Calculated properties

Formula; Space group; System; Functional; Remark; Result
Fe2Pd9Bi; P4/mmm; -; PBEsol; -; volume 15.0 Å³ per atom
BaAgNiAl5; C2/m; -; PBEsol+DMFT; -; "largest lasting moment of a d shell in the paramagnet 0.000 μB; largest instantaneous moment of a d shell 0.941 μB; mass enhancement of the quasiparticles 1.035"
Zr2Mn6B; Fm-3m; spins parallel; PBEsol; -; "largest spin moment on one atom 1.835 μB; density of states within about 0.2 eV of the Fermi level 1.014 states/eV per atom; spin polarisation near the Fermi level -35.78 %"
tellurantimony (Sb2Te3); -; +3.6% shear strain between [11-20] and [1-100]; LAK; doubtful: the gap is so narrow that the bands may be crossed or inverted; theoretical smallest direct gap 0.025 eV